Computed values

At the r2SCAN on HSE06 geometries level, Li on Ga's site next to Zn on Ga's site in wurtzite GaN (P63mc) (charge -1, spin 1, about Cs symmetry, nucleus: Ga with 4 N at 1.90 to 1.95 Å, 1.95 Å from the atom with the most spin, mean of 2 alike) shows a quadrupole coupling eQVzz/h of ⁶⁹Ga of 16.5 MHz and a net spin on the atom (in its Voronoi cell) of -0.007 electrons.